1. interstitial hydrogen close to the interface between SiO2 and GaN(1-100), 1.3 Å deep on the GaN side of interface 2, q = +1 bonds to 1 N, q = -1 bonds to 3 Ga: HSE06 (remark: one site in one model; its depth differs with its charge; this method missed its lab check) Et − Ev (+1/-1), GaN 3.03 eV, depth of the (+1/-1) level below the GaN conduction band minimum 0.18 eV, +1/-1 CTL referenced to the VBM of amorphous SiO2 4.30 eV, (+1/-1) charge transition level below the CBM of amorphous SiO2 3.17 eV
2. reaction CCHCHCHC* → CHCHCHC* + C* on Ru/Si-terminated CsCl-type RuSi(110) precovered with 14.4 Si per nm², slab area 0.97 × 10⁻¹⁴ cm² per cell: optB88-vdW//rev-vdW-DF2 (remark: not checked against measurements; the surface itself rearranges) reaction energy with each species adsorbed separately 0.49 eV